1. Si(110), with one H on each top Si atom, etch step (*Si)(*SiH)Si(OH)2 + H2O(g) → (*SiH)Si(OH)3 + *SiH (H2O breaking the Si-Si back bond; once the site has reacted with 1 H2O), 1.25 nm² cell: r²SCAN+rVV10 outward dipole moment of the cell with the products adsorbed, relative to the unreacted surface -0.46 e Å
2. a-SiO₂ (4.1 F/nm²), etch step (*O)2SiF2 + CH3F(g) → (*O)SiF3 + *OCH3 (CH3F breaking the Si-O back bond; once the site has reacted with 1 HF), reacting Si: initial d(Si-F) = 1.56, 1.57 Å, d(Si-O) = 1.60, 1.60 Å, 1.60 Å bond broken, 1.45 nm² supercell: r²SCAN+rVV10 (remark: one patch of a glass that a learned potential made; one site of one small amorphous model; the surface is metastable, as it has a lower form) dipole change Δμ per cell along the outward surface normal (TS minus starting surface) 0.66 e Å, outward dipole moment of the cell with the products adsorbed, relative to the unreacted surface 0.29 e Å
3. Ge(100)-(2×1), with one Br on each dimer atom, etch step (*Ge)2(*GeBr)GeBr + Br2(g) → (*Ge)(*GeBr)GeBr2 + *GeBr (Br2 breaking the Ge-Ge back bond), 1.28 nm² cell: r²SCAN+rVV10 Δμ per cell along the outward normal (final minus initial surface, any gaseous product removed) -0.01 e Å
4. F/Si₀.₅Ge₀.₅(100)-(2×1) at a coverage of one F on each dimer atom, etch step F2(g) → F (on a further Ge and a further Si) + F (on the site's neighbour Si), with the surface's Ge-Si parted (the first reaction of F2 near the Ge-Si back bond of (*Ge)(*Si)(*SiF)GeF), at a site with one Ge that starts bonded to F at 1.75, Si at 2.40, Si at 2.47 and Ge at 2.44 Å, 1.22 nm² cell: r²SCAN+rVV10 (remark: one random arrangement of the alloy; the saddle may be that of another motion) dipole change Δμ per cell along the outward surface normal (TS minus starting surface) 0.06 e Å, Hirshfeld atomic charge q(Ge) of the reacting atom at the TS 0.19 e
5. F/NH-terminated β-Si₃N₄(0001) (6.0 F/nm², 6.0 NH/nm²), etch step (*N)2SiF2 + FNO(g) → (*N)SiF3 + *N(NO) (FNO breaking the Si-N back bond; once the site has reacted with 1 HF; the site also has a dative bond to *NH2), cell area 1.50 nm²: r²SCAN+rVV10 outward dipole moment of the cell with the products adsorbed, relative to the unreacted surface -0.27 e Å
6. bare GaAs(110) slab, etch step (*As)2(*AsH)GaCl → the surface without it + GaCl(g) (GaCl leaving; once the site has reacted with 1 HCl), cell area 1.35 nm²: r²SCAN+rVV10 (remark: a structure isn't fully relaxed; it's only for a move to another site; the saddle may be that of another motion) dipole change Δμ per cell along the outward surface normal (TS minus starting surface) 0.07 e Å